Simulation summary

formula & symmetry & system & functional & remark & [ρ(B) − ρ(0)]/ρ(0) (orbital, B ⊥ J, mean of three axes, Bλ = 100 T nm) [%] & [ρ(B) − ρ(0)]/ρ(0) (orbital, B ⊥ J, mean of three axes, Bλ = 1000 T nm) [%] & relative resistivity change from orbital motion in a longitudinal magnetic field, averaged over three axes at Bℓ = 100 T nm [%] & relative resistivity change from orbital motion in a longitudinal magnetic field, averaged over three axes at Bℓ = 1000 T nm [%] \\
\hline
intermetallic CaSn & Cmcm & r2SCAN structure, axes c < a < b & PBEsol + Boltzmann transport with a constant mean free path & not checked against measurements & 0.69 & 25 & 0.26 & 7.2 \\
TlCu2Se2 & I4/mmm & r2SCAN structure & PBEsol + Boltzmann transport with a constant mean free path & not checked against measurements & 1.3 & 42 & 0.65 & 22 \\